Computed values

| Crystal | System | Method | Remark | Stable charge state throughout the Si band gap [e] |
|---|---|---|---|---|
| N dangling bond (backed by two Si) with S in place of the N near the interface of nitrided SiO2 on Si(001) | 2.0 Å into the amorphous SiO2 from interface 2 | DFT-HSE06 | one site in one model; shallow levels aren't counted | 0.00 |